4H-SiC (space group P63mc), P_C-Ti_Si complex, energetically preferred configuration in each charge state | HSE06 (remark: not checked against measurements) | relaxation volume of the defect with charge +1, electron chemical potential at the VBM: 15.0 Å3 | charge-state +1 relaxation volume, Fermi level pinned to the conduction band edge: 15.4 Å3 | biaxial strain coefficient of the formation energy ((001) plane, tensile strain positive) in charge state +1, Fermi energy at the valence-band maximum: -573 meV/% | formation energy strain slope, uniaxial tension ∥ [100], q = +1, EF − E_VBM = 0: -227 meV/%